First-principles data

HSE03 run on Mg2Cd3S3Se2 (R3m, No. 160), ε_biax = +3% in the (0001) plane, all other strains zero finished: calculated smallest direct gap = 1.703 eV
r2SCAN+D3(BJ) run on Nb4C3 (I4/mmm) finished: formation energy = -0.65 eV/atom
r2SCAN+D3(BJ)-ATM+SOC run on Cs2SnCl4I2 (I4/mmm) finished: volume = 35.6 Å³/atom
PBEsol run on SnGe2SiO8 (C2/m) (remark: without LO-TO splitting) finished: highest zone-center phonon frequency = 816 cm-1